Computed values

rutile-type iridium oxide, substitutional yttrium on the iridium site, 1 in 8 / PET-OMat-S (machine-learned potential) / ΔE_sub: -5.9 eV